| crystal | space group | method | avg. NN distance at the Mg site (7 neighbors) [Å] |
|---|---|---|---|
| monoclinic MgAsPN4 | Cc | DFT-r2SCAN | 2.425 |